Calculations on tetragonal K5InTe4 (I-4) with r2SCAN+rVV10 yield a net moment of 0.00 μB/atom.